Calculated properties

According to DFT-PBE, GaLuO3 (space group R3c) has a direction-averaged optical dielectric constant of 4.496, a directionally averaged long-wavelength refractive index of 2.120 and a refractive index difference ne − no of -0.039.
According to DFT-PBE, the AsIn3Sb2(010) surface (space group Imm2) (thickness t = 6.9 Å) has a calculated energy gap of 0.43 eV.